Computed values

- amorphous Ta2O5 with 4.7 OH per nm², N atom (bonded to 2 H and C, and to Ta of the surface) of intact adsorbed aniline, coverage 0.79 per nm²: HSE06 ΔSCF on r2SCAN+rVV10 geometries (remark: its lab check passed, but had no case like this; one small patch, and a learned potential made the glass; the surface is metastable, as it has a lower form) core-level N 1s binding energy (from the vacuum level of the adsorbate-free surface, calibrated to one measured line) 404.92 eV
- quartz-type GeO2, point defect Mg_Ge, net spin 0 μB at charge 0 and 1 μB at charge -1, in a metastable form at charge 0: DD-r2SCAN (remark: it has rearranged away from the named sites; a lower electronic state was found; one vibration describes it poorly; such barriers missed their lab check, and real ones can be far lower) classical capture barrier from the configuration-coordinate curves (hole capture at charge -1) 0.02 eV
- beta-Ga2O3 (space group C2/m), Pd on Ga's site, charge 0, spin 1/2, on the Ga site with 6 O at a mean 2.00 Å, about C1 symmetry, nucleus: O with 3 Ga at 1.88 to 2.13 Å and 1 Pd at 2.00 Å, 2.0 Å from the atom with the most spin: DD-PBE0 on HSE06 geometries isotropic ¹⁷O hyperfine coupling a -11.2 MHz, axial ¹⁷O hyperfine coupling b (A∥ = a + 2b) -2.55 MHz, net spin on the atom (in its Voronoi cell) 0.009 electrons
- diamond cubic Si (space group No. 227), point defect Zn_Si: r2SCAN with HSE06 band edges (remark: a further charge may be stable) lowest stable charge -2 e
- wurtzite GaN (space group P63mc), In on Ga's site next to Mg on Ga's site, charge -1, Cs symmetry, local vibrational mode: the highest of 3, in a phonon gap: r2SCAN share of the mode's kinetic energy (on the defect's Mg) 0.40, share of the mode's kinetic energy (on a nearby Ga, the highest in share of 3 such) 0.09, share of the mode's kinetic energy (on a nearby Ga, the 2nd highest in share of 3 such) 0.09, share of the mode's kinetic energy (on a nearby Ga, the 3rd highest in share of 3 such) 0.04, share of the mode's kinetic energy (on an N 2.02 Å from the defect's Mg, the higher in share of 2 such) 0.04, share of the mode's kinetic energy (on an N 2.02 Å from the defect's Mg, the lower in share of 2 such) 0.03
- amorphous InGaZnO4 bearing 6.9 OH groups per square nanometer, F atom (in F4W; bonded to W; accepting an H bond from O; one of 3 alike) of the adsorbed product of the step O-H* + O-WF5* → (O)2WF4* + HF (earlier: WF6 binds at O-H and loses F as HF), coverage 0.86 per nm²: r2SCAN ΔSCF on r2SCAN+rVV10 geometries (remark: its lab check passed, but had no case like this; one small patch, and a learned potential made the glass; the surface is metastable, as it has a lower form; the product may have lower forms) core-level F 1s binding energy (from the vacuum level of the adsorbate-free surface, calibrated to one measured line) 689.93 eV
- a-GaZnO (Ga:Zn = 1:1), O atom (neighbours Ga at 1.77 Å (which has 4 O), Zn at 1.97 Å (3 O), Zn at 2.01 Å (5 O); 2.84 Å from the defect) at interstitial H (charge -1; as H on metal; nearest metals Zn at 1.7 Å, Zn at 1.7 Å, Zn at 3.2 Å, Ga at 3.3 Å and Ga at 3.3 Å): LAK ΔSCF on r2SCAN geometries (remark: not checked against measurements; a learned potential made the glass; usually not the lowest form at this charge; without the cell's charged background, about 0.2 eV higher per unit of positive charge) core-level O 1s binding-energy shift (relative to its element's mean in the defect-free film) -1.41 eV
- diffusion of subsurface N toward the Sc-terminated ScSi(010) surface, axes c < a < b, the most weakly bound atom of an adsorbed layer of 10.3 N atoms/nm² (6 per cell), with the others left on the surface, from its most stable site 2.15 to 4.3 Å deep to that up to 2.15 Å deep: r2SCAN+rVV10 on rescaled rev-vdW-DF2 geometries (remark: not checked against measurements; a host atom moved far off its site) overall barrier (without zero-point energy) 1.31 eV